r2SCAN gives Zr4MnRuO (F-43m) a modulus of elasticity in shear of 73 GPa and an E of 186 GPa.

evGW0 from r2SCAN gives monoclinic Al2Ga4Te3S3 (Cm) a smallest direct gap from eigenvalue self-consistent GW0 of 2.02 eV.